When a scandium-on-yttrium substitution (ScY) in LaY2Pd9 [P4/mmm] (1 in 4) is calculated with GGA-PBEsol, the substitutional energy is 0.11 eV.
When a tin-on-silicon substitution (SnSi) in anticotunnite magnesium silicide (1 in 16) is calculated with AM05 (remark: doubtful: it includes the strain energy of another functional's geometry), the substitutional energy is 0.01 eV.
When a tellurium-on-selenium substitution (TeSe) in SbSeCl [P63mc] (1 in 18) is calculated with HSE06+D3(BJ), the substitutional energy is 0.23 eV.
When a silicon-on-indium substitution (SiIn) in rock salt indium(III) phosphide [Fm-3m] (1 in 16) is calculated with HSE, the substitutional energy is 0.26 eV.
When a silicon-on-carbon substitution (SiC) (site 2 of 4) in Hf5Ti2C7 [C2/m] (1 in 21) is calculated with GGA-PBEsol, the substitutional energy is 3.07 eV.
We ran r²SCAN on a germanium-on-tin substitution (GeSn) in Mg6GaSn [P4/mmm] (1 in 8) and found that its substitutional energy is 0.24 eV.
We ran r2SCAN+SOC on La substituting for Ba in BaMg2AgGa [I4mm] (1 in 5) (remark: doubtful: it includes the strain energy of another functional's geometry) and found that its substitutional energy is -0.27 eV.
We ran r²SCAN on a barium-on-lanthanum substitution (BaLa) in β-LaYbS3 (1 in 6) and found that its substitutional energy is 2.41 eV.
We ran vdW-DF3-opt2 on a tin-on-bismuth substitution (SnBi) in Y2BiO2 [I4/mmm] (1 in 5) (remark: doubtful: it includes the strain energy of another functional's geometry) and found that its substitutional energy is 0.51 eV.
When an yttrium-on-calcium substitution (YCa) in CaCuF5 [C2/c] (1 in 4) is calculated with HSE (remark: not the ground state), the substitutional energy is -4.39 eV.
When S substituting for As (next to 2 B) in In2GaBAs4 [Pmm2] (1 in 16) is calculated with r2SCAN+D4, the substitutional energy is -0.84 eV.
We ran WC on a lanthanum-on-strontium substitution (LaSr) (10-fold site) in Sr3AlO4F [I4/mcm] (1 in 12) (remark: doubtful: it includes the strain energy of another functional's geometry) and found that its substitutional energy is 1.76 eV.